formula; symmetry; theory; calculated E_gap [eV]; measured
Ti3Nb; I4/mmm; PBE; 0.0; Ti3Nb (phase not stated): band gap 0 eV (a metal, no gap)